Simulation summary

Task: estimate the DFT (LDA) result for a bilayer of MoSSe (Se-Mo-S from the bottom) on WSe2 midway between AbA BaB and AbA CbC stacking (anion positions in capital letters, lowest plane first, strained to remove the lattice mismatch) (remark: not checked against measurements).
Answer: energy relative to AbA BaB stacking 33.88 meV per unit cell, interlayer spacing between the facing atomic planes 3.270 Å and electrostatic potential step (vacuum above minus below) -742.5 mV

Q: What does rev-vdW-DF2 give for a bilayer of MoSSe (S-Mo-Se from the bottom) on MoSe2 in AbA AcA stacking (anion positions in capital letters, lowest plane first, strained to remove the lattice mismatch) (remark: not checked against measurements; sensitive to the choice of valence shells)?
A: The energy relative to AbA BaB stacking is 74.28 meV per unit cell and the interlayer spacing between the facing atomic planes is 3.662 Å.

Task: estimate the r2SCAN+rVV10 result for a bilayer of WSSe (Se-W-S from the bottom) on WSe2 with its upper layer shifted 5/6 of the cell's long diagonal from AbA AcA stacking (sites lettered from the bottom, anions in capitals, strained to a common lattice, AbA BaB is at 1/3) (remark: not checked against measurements).
Answer: energy relative to AbA BaB stacking 49.74 meV per unit cell, interlayer spacing between the facing atomic planes 3.650 Å and electrostatic potential step (vacuum above minus below) -699.1 mV

Task: estimate the DFT (LDA) result for a bilayer of MoSSe (S-Mo-Se from the bottom) in AbA CbC stacking (sites labeled bottom to top, uppercase for anions and lowercase for cations) (remark: not checked against measurements).
Answer: energy relative to AbA BaB stacking 30.00 meV per unit cell, interlayer spacing between the facing atomic planes 3.086 Å, electrostatic potential step (vacuum above minus below) 1296.1 mV, interlayer shear mode of rigid layers 14.5 cm-1 and interlayer breathing mode of rigid layers 28.2 cm-1

Q: What does optB86b-vdW give for a bilayer of WSSe (Se-W-S from the bottom) on MoSSe (Se-Mo-S from the bottom) in AbA CbC stacking (anion positions in capital letters, lowest plane first, strained to remove the lattice mismatch) (remark: not checked against measurements; sensitive to the choice of valence shells)?
A: The energy relative to AbA BaB stacking is 20.12 meV per unit cell and the interlayer spacing between the facing atomic planes is 3.197 Å.

Task: estimate the rev-vdW-DF2 result for a bilayer of H-MoSTe (S-Mo-Te from the bottom) on WSe2 in AbA CbC stacking (sites lettered from the bottom, anions in capitals, strained to a common lattice) (remark: not checked against measurements; sensitive to the choice of valence shells).
Answer: energy relative to AbA BaB stacking 10.01 meV per unit cell and interlayer spacing between the facing atomic planes 3.067 Å

Task: estimate the optB86b-vdW result for a bilayer of H-WSTe (S-W-Te from the bottom) on WSe2 in AbA AcA stacking (anion positions in capital letters, lowest plane first, strained to remove the lattice mismatch) (remark: not checked against measurements; sensitive to the choice of valence shells).
Answer: energy relative to AbA BaB stacking 72.48 meV per unit cell and interlayer spacing between the facing atomic planes 3.669 Å

Task: estimate the r2SCAN+rVV10 result for a bilayer of WSSe (Se-W-S from the bottom) on WSSe (S-W-Se from the bottom) midway between AbA BaB and AbA CbC stacking (sites labeled bottom to top, uppercase for anions and lowercase for cations) (remark: not checked against measurements).
Answer: energy relative to AbA BaB stacking 24.05 meV per unit cell and interlayer spacing between the facing atomic planes 3.449 Å

Task: estimate the rev-vdW-DF2 in Quantum ESPRESSO on VASP's geometries result for an antiparallel bilayer of WS2 on MoS2 midway between AbA BaB and AbA CbC stacking (anion positions in capital letters, lowest plane first, strained to remove the lattice mismatch) (remark: not checked against measurements; sensitive to the choice of valence shells).
Answer: energy relative to AbA BaB stacking 21.06 meV per unit cell

Task: estimate the r2SCAN+rVV10 result for an antiparallel bilayer of WS2 midway between AbA BaB and AbA CbC stacking (sites labeled bottom to top, uppercase for anions and lowercase for cations) (remark: not checked against measurements).
Answer: energy relative to AbA BaB stacking 20.30 meV per unit cell and interlayer spacing between the facing atomic planes 3.263 Å

Task: estimate the optB86b-vdW result for an antiparallel bilayer of H-WTe2 on H-MoTe2 in AbA AcA stacking (anion positions in capital letters, lowest plane first, strained to remove the lattice mismatch) (remark: not checked against measurements; sensitive to the choice of valence shells).
Answer: energy relative to AbA BaB stacking 100.09 meV per unit cell and interlayer spacing between the facing atomic planes 4.138 Å

Task: estimate the DFT (LDA) result for an antiparallel bilayer of MoSe2 on WSe2 midway between AbA BaB and AbA CbC stacking (anion positions in capital letters, lowest plane first, strained to remove the lattice mismatch) (remark: not checked against measurements).
Answer: energy relative to AbA BaB stacking 32.86 meV per unit cell, interlayer spacing between the facing atomic planes 3.245 Å and electrostatic potential step (vacuum above minus below) -37.7 mV